First-principles data

Formula  Case  Method  Remark  Result
Hdmpd adsorbed on Ru(10-11)  Hdmpd: 2,4-dimethyl-1,3-pentadiene  rev-vdW-DF2  -  ΔE_ZPE upon adsorption -0.05 eV; total net Bader charge summed over the adsorbate atoms -0.39 e; work-function difference between the surface with and without the adsorbate, one adsorbate per 0.93 nm² -1.09 eV; harmonic ν_max of the adsorbate 3047 1/cm
SiH3OC(CH3)(CHC(CH3)(O)) adsorbed on Si-terminated NiSi2(111)  -  rev-vdW-DF2  a lower, chelated state may have been missed  ΔE_ZPE upon adsorption 0 eV; total net Bader charge summed over the adsorbate atoms -1.34 e; work-function difference between the surface with and without the adsorbate, one adsorbate per 1.15 nm² -0.39 eV; harmonic ν_max of the adsorbate 3071 1/cm
CH3CCH(ads) on RuAl(100) with Al termination  -  rev-vdW-DF2  the program warned about an electronic state  ΔE_ZPE upon adsorption 0.04 eV; total net Bader charge summed over the adsorbate atoms -1.48 e; work-function difference between the surface with and without the adsorbate, one adsorbate per 1.07 nm² 0.51 eV; harmonic ν_max of the adsorbate 2953 1/cm
WCl5 on tetragonal WSi2(112) with Si termination  -  rev-vdW-DF2  -  ΔE_ZPE upon adsorption 0.02 eV; total net Bader charge summed over the adsorbate atoms -1.67 e; work-function difference between the surface with and without the adsorbate, one adsorbate per 1.24 nm² 0.81 eV; harmonic ν_max of the adsorbate 319 1/cm
Al(CH3)Cl2 adsorbed on Al/Ir-terminated IrAl(110)  -  rev-vdW-DF2  -  ΔE_ZPE upon adsorption 0.01 eV; total net Bader charge summed over the adsorbate atoms -0.01 e; work-function difference between the surface with and without the adsorbate, one adsorbate per 1.02 nm² 0.07 eV; harmonic ν_max of the adsorbate 3015 1/cm
MoF3(ads) on Mo5Si3(110) with Si termination  -  rev-vdW-DF2  -  ΔE_ZPE upon adsorption 0.05 eV; total net Bader charge summed over the adsorbate atoms -0.72 e; work-function difference between the surface with and without the adsorbate, one adsorbate per 1.01 nm² 0.68 eV; harmonic ν_max of the adsorbate 626 1/cm
Mo(111) with adsorbed MoO2Cl  -  rev-vdW-DF2  -  ΔE_ZPE upon adsorption 0.03 eV; total net Bader charge summed over the adsorbate atoms -1.85 e; work-function difference between the surface with and without the adsorbate, one adsorbate per 1.2 nm² 0.34 eV; harmonic ν_max of the adsorbate 545 1/cm
CH3CH(CH3)OH(ads) on Al3Ti(110) with Al termination  -  rev-vdW-DF2  -  ΔE_ZPE upon adsorption 0.03 eV; total net Bader charge summed over the adsorbate atoms -0.12 e; work-function difference between the surface with and without the adsorbate, one adsorbate per 1.4 nm² -0.80 eV; harmonic ν_max of the adsorbate 3542 1/cm
chd adsorbed on Si-terminated C54-TiSi2(111)  chd: 1,3-cyclohexadiene  rev-vdW-DF2  -  ΔE_ZPE upon adsorption 0.04 eV; total net Bader charge summed over the adsorbate atoms -1.21 e; work-function difference between the surface with and without the adsorbate, one adsorbate per 1.36 nm² -0.44 eV; harmonic ν_max of the adsorbate 3068 1/cm
Pt(111) with adsorbed PtO2  -  rev-vdW-DF2  -  ΔE_ZPE upon adsorption 0.04 eV; total net Bader charge summed over the adsorbate atoms -0.66 e; work-function difference between the surface with and without the adsorbate, one adsorbate per 1.29 nm² 0.00 eV; harmonic ν_max of the adsorbate 622 1/cm
CH3N(CH3)CH2CHNCH3(ads) on CoSi2(111) with Si termination  -  rev-vdW-DF2  -  ΔE_ZPE upon adsorption 0.08 eV; total net Bader charge summed over the adsorbate atoms -1.00 e; work-function difference between the surface with and without the adsorbate, one adsorbate per 1.12 nm² -1.38 eV; harmonic ν_max of the adsorbate 3056 1/cm
NbF5(ads) on NbSi2(10-12) with Si termination  -  rev-vdW-DF2  -  ΔE_ZPE upon adsorption 0 eV; total net Bader charge summed over the adsorbate atoms -2.00 e; work-function difference between the surface with and without the adsorbate, one adsorbate per 1.53 nm² 0.15 eV; harmonic ν_max of the adsorbate 611 1/cm
SiH4–MoSi2(110) adsorption system (tetragonal substrate, molybdenum/silicon surface termination)  -  rev-vdW-DF2  -  ΔE_ZPE upon adsorption -0.04 eV; total net Bader charge summed over the adsorbate atoms -0.42 e; work-function difference between the surface with and without the adsorbate, one adsorbate per 1.25 nm² 0.17 eV; harmonic ν_max of the adsorbate 2072 1/cm
CH3OH adsorbed on N/Ti-terminated TiN(100)  -  rev-vdW-DF2  -  ΔE_ZPE upon adsorption 0.06 eV; total net Bader charge summed over the adsorbate atoms -0.02 e; work-function difference between the surface with and without the adsorbate, one adsorbate per 1.07 nm² -0.43 eV; harmonic ν_max of the adsorbate 3554 1/cm
CH3C(CH2)NH2/NiSi(111) with mixed Ni/Si termination  -  rev-vdW-DF2  -  ΔE_ZPE upon adsorption 0.08 eV; total net Bader charge summed over the adsorbate atoms -1.25 e; work-function difference between the surface with and without the adsorbate, one adsorbate per 1.16 nm² -0.94 eV; harmonic ν_max of the adsorbate 3313 1/cm
HCHO adsorbed on Ni-terminated δ-Ni2Si(100) (axes b < a < c)  -  rev-vdW-DF2  -  ΔE_ZPE upon adsorption 0.07 eV; total net Bader charge summed over the adsorbate atoms -0.93 e; work-function difference between the surface with and without the adsorbate, one adsorbate per 1.05 nm² 0.03 eV; harmonic ν_max of the adsorbate 2999 1/cm